Calculations on HfZr2TiO8 [Pmm2] with r2SCAN+D3(BJ)-ATM (remark: doubtful: it includes the strain energy of another functional's geometry) yield an energy of mixing from HfZr3O8 and HfTi3O8 in the P-4m2 structure of 27.16 meV/atom.